Computed values

| Compound | System | Method | Entropy change from the isolated reactants at 298 K and 1 bar [J/(mol K)] | Bond length d_Ta–Si of the additional bond between the two reacting species [Å] | Order of the additional tantalum-silicon bond between the two reacting species from Mayer analysis | Hirshfeld partial charge summed over the first reactant's atoms [e] | Fragment spin population of reactant 1 |
|---|---|---|---|---|---|---|---|
| pre-reaction complex for the gas-phase abstraction reaction TaF5 + SiH3 → TaF4 + SiH3F | 2S+1 = 2 | ωB97X-D3(BJ) | -126.0 | 3.03 | 0.29 | -0.19 | 0.32 |